Simulation summary

| crystal | symmetry | system | theory | remark | result |
|---|---|---|---|---|---|
| Zr3Tc2Ga intermetallic | P4/mmm | - | Meep, on r²SCAN | - | 365 nm extinction ratio as a wire-grid polarizer 41.7 dB; wire-grid transmission for the passed polarisation at 365 nm 64 % |
| HfCoAl2 | Cmcm | - | Meep, on r²SCAN | - | 365 nm extinction ratio as a wire-grid polarizer 27.0 dB; wire-grid transmission for the passed polarisation at 365 nm 65 % |
| Zr2CuSb3 (zirconium copper antimonide) | P-4m2 | gap: HSE06, wavelength: 365, period: 100, width: 30, height: 150 | an index that was given by hand | with an index that was given by hand | 365 nm extinction ratio as a wire-grid polarizer 34.9 dB; wire-grid transmission for the passed polarisation at 365 nm 68 %; Re(ñ) of the film at 365 nm 2.61; 365 nm k value of the film 3.44 |
| Zr3Sn4Sb2 (zirconium tin antimonide) | C222 | - | Meep, on r²SCAN | - | 365 nm extinction ratio as a wire-grid polarizer 33.6 dB; wire-grid transmission for the passed polarisation at 365 nm 66 % |
| CaCu5-type YNi5 | - | - | Meep, on r²SCAN | - | 365 nm extinction ratio as a wire-grid polarizer 23.5 dB; wire-grid transmission for the passed polarisation at 365 nm 66 % |
| Tb3CuO6 (terbium copper oxide) | P-1 | - | Meep, on r²SCAN+U with the gap of HSE06 | - | 365 nm extinction ratio as a wire-grid polarizer 9.9 dB; wire-grid transmission for the passed polarisation at 365 nm 75 % |
| TaMn2Pd9 | P4/mmm | - | Meep, on r²SCAN | - | 365 nm extinction ratio as a wire-grid polarizer 33.1 dB; wire-grid transmission for the passed polarisation at 365 nm 68 % |
| Ca2Co3O8 (calcium cobalt oxide) | P-1 | - | Meep, on r²SCAN+U with the gap of HSE06 | - | 365 nm extinction ratio as a wire-grid polarizer 10.7 dB; wire-grid transmission for the passed polarisation at 365 nm 80 % |
| Zn2Co3O8 (zinc cobalt oxide) | P6_3mc | - | Meep, on r²SCAN with the gap of HSE06 | - | 365 nm extinction ratio as a wire-grid polarizer 12.8 dB; wire-grid transmission for the passed polarisation at 365 nm 75 % |
| paramelaconite (Cu4O3) | - | - | Meep, on r²SCAN+U with the gap of HSE06 | - | 365 nm extinction ratio as a wire-grid polarizer 10.7 dB; wire-grid transmission for the passed polarisation at 365 nm 77 % |
| Ni2V4O9 | P1 | - | Meep, on r²SCAN+U with the gap of HSE06 | - | 365 nm extinction ratio as a wire-grid polarizer 2.4 dB; wire-grid transmission for the passed polarisation at 365 nm 90 % |
| Ge1 Pr5 Si2 | I4/mcm | gap: HSE06, wavelength: 365, period: 100, width: 30, height: 150 | Meep, on PBEsol | - | 365 nm extinction ratio as a wire-grid polarizer 30.0 dB; wire-grid transmission for the passed polarisation at 365 nm 65 % |
| antiperovskite Ti3InC | Pm-3m | - | Meep, on r²SCAN | - | 365 nm extinction ratio as a wire-grid polarizer 25.9 dB; wire-grid transmission for the passed polarisation at 365 nm 65 % |
| Fe2CoAl intermetallic | P4/nmm | - | Meep, on r²SCAN | - | 365 nm extinction ratio as a wire-grid polarizer 27.7 dB; wire-grid transmission for the passed polarisation at 365 nm 67 % |
| Sc2Cu5Al5 | P-6m2 | - | Meep, on r²SCAN | - | 365 nm extinction ratio as a wire-grid polarizer 30.3 dB; wire-grid transmission for the passed polarisation at 365 nm 67 % |
| 9R-barium manganite | - | gap: G0W0, wavelength: 365, period: 100, width: 30, height: 150 | Meep, on r²SCAN with the gap of VASP's G0W0 from r²SCAN | - | 365 nm extinction ratio as a wire-grid polarizer 1.3 dB; wire-grid transmission for the passed polarisation at 365 nm 95 % |
| Pd4In3 intermetallic | R-3 | - | Meep, on r²SCAN | - | 365 nm extinction ratio as a wire-grid polarizer 20.0 dB; wire-grid transmission for the passed polarisation at 365 nm 64 % |
| CuZnGaSe3 (copper zinc gallium selenide) | C222_1 | - | Meep, on r²SCAN+rVV10 with the gap of HSE06 | - | 365 nm extinction ratio as a wire-grid polarizer 13.0 dB; wire-grid transmission for the passed polarisation at 365 nm 76 % |
| Y6In2C | Fm-3m | - | Meep, on r²SCAN | - | 365 nm extinction ratio as a wire-grid polarizer 21.6 dB; wire-grid transmission for the passed polarisation at 365 nm 65 % |
| HfTa2N | P4/nmm | gap: HSE06, wavelength: 365, period: 100, width: 30, height: 150 | Meep, on PBEsol | - | 365 nm extinction ratio as a wire-grid polarizer 23.0 dB; wire-grid transmission for the passed polarisation at 365 nm 65 % |
| NdCrB4 | Pbam | - | Meep, on r²SCAN | - | 365 nm extinction ratio as a wire-grid polarizer 28.7 dB; wire-grid transmission for the passed polarisation at 365 nm 65 % |
| hexagonal palladium silicide | - | - | Meep, on r²SCAN | - | 365 nm extinction ratio as a wire-grid polarizer 25.7 dB; wire-grid transmission for the passed polarisation at 365 nm 66 % |
| SrCa3Ni | Pnma | - | Meep, on r²SCAN | - | 365 nm extinction ratio as a wire-grid polarizer 8.6 dB; wire-grid transmission for the passed polarisation at 365 nm 50 % |
| TbPt2Cu3 intermetallic | P6/mmm | - | Meep, on r²SCAN | - | 365 nm extinction ratio as a wire-grid polarizer 23.1 dB; wire-grid transmission for the passed polarisation at 365 nm 66 % |
| TiNb2C2 (titanium niobium carbide) | C2/c | - | Meep, on r²SCAN | - | 365 nm extinction ratio as a wire-grid polarizer 30.7 dB; wire-grid transmission for the passed polarisation at 365 nm 65 % |
| ScCuIn2 intermetallic | Cmcm | - | Meep, on r²SCAN+rVV10 | - | 365 nm extinction ratio as a wire-grid polarizer 35.3 dB; wire-grid transmission for the passed polarisation at 365 nm 66 % |
| orthorhombic LaFeO3 | Pnma | - | Meep, on r²SCAN+U with the gap of HSE06 | - | 365 nm extinction ratio as a wire-grid polarizer 0.3 dB; wire-grid transmission for the passed polarisation at 365 nm 96 % |
| LiSr2Ge (lithium strontium germanide) | R3m | - | Meep, on r²SCAN | - | 365 nm extinction ratio as a wire-grid polarizer 12.9 dB; wire-grid transmission for the passed polarisation at 365 nm 58 % |
| Fe2NiB (iron nickel boride) | Pnma | - | Meep, on r²SCAN | - | 365 nm extinction ratio as a wire-grid polarizer 27.4 dB; wire-grid transmission for the passed polarisation at 365 nm 66 % |
| Hf5B6 (hafnium boride) | Cmmm | - | Meep, on r²SCAN | - | 365 nm extinction ratio as a wire-grid polarizer 29.6 dB; wire-grid transmission for the passed polarisation at 365 nm 65 % |
| Ho3TlS (holmium thallium sulfide) | Pnma | - | Meep, on r²SCAN | - | 365 nm extinction ratio as a wire-grid polarizer 16.7 dB; wire-grid transmission for the passed polarisation at 365 nm 64 % |
| Na2CuGaO4 (sodium copper gallium oxide) | P2/m | - | Meep, on r²SCAN+U with the gap of HSE06 | - | 365 nm extinction ratio as a wire-grid polarizer 16.8 dB; wire-grid transmission for the passed polarisation at 365 nm 70 % |